Calculated properties

CuAu-I-type PdMn; r²SCAN+rVV10; average DOS within approximately ±0.4 eV of the Fermi level: 0.324 states/eV per atom; maximum site-projected spin moment: 4.245 μ_B [measured: PdMn (CuAuI type, P4/mmm): ordered moment = 4.4 μB (for Mn, 298 K, neutron diffraction)]
AgPt3AlGa in Pmc21; HISS+SOC; average DOS within approximately ±0.4 eV of the Fermi level: 0.247 states/eV per atom
CaIr4Si2 in P42/mnm, neutral Ir vacancy, 28-atom cell; HSE12; average DOS within approximately ±0.4 eV of the Fermi level: 0.319 states/eV per atom
L12 Ni3Ge, Sb dopant on a Ni site (Sb_{Ni}), x_Sb = 4.17%; OFR2; average DOS within approximately ±0.4 eV of the Fermi level: 0.645 states/eV per atom
Ga3AlN3As in Pm; HSE06; average DOS within approximately ±0.4 eV of the Fermi level: 0.030 states/eV per atom
La6IrCo in P-1; r2SCAN; average DOS within approximately ±0.4 eV of the Fermi level: 1.067 states/eV per atom
Sn3Nb4 in I4/mmm, no. 139, Ga dopant on a Sn site (Ga_{Sn}) (14-fold site), 1-in-15 replacement; vdW-DF3-opt2; average DOS within approximately ±0.4 eV of the Fermi level: 0.588 states/eV per atom
Al3Ru2 in I4/mmm, no. 139, Pt dopant on an Al site (Pt_{Al}) (next to 6 Al and 8 Ru), 1-in-15 replacement; AM05; average DOS within approximately ±0.4 eV of the Fermi level: 0.287 states/eV per atom